Simulation summary

With MACE-MPA-0 (machine-learned potential), we obtain for hafnium zirconium vanadium nitride (Hf$_2$ZrVN$_4$) (Pmmm) an atomic volume of 11 A^3/atom.

Calculations on SbGa$_3$P$_2$As$_2$ (P3m1) (at 4 GPa) with WC yield an atomic volume of 23 A^3/atom.

With r²SCAN, we obtain for GeV$_2$C$_2$Sn (P3m1) an atomic volume of 16 A^3/atom.

With r²SCAN, we obtain for LuSe2 (C2/m) an atomic volume of 25 A^3/atom.